Computed values

[r2SCAN's harmonic phonons] LuCuO2 (space group R-3m): zero-point shift of the gap at a fixed lattice, with r2SCAN's phonons = -334 meV, shift of the gap at 300 K at a fixed lattice, with r2SCAN's phonons = -500 meV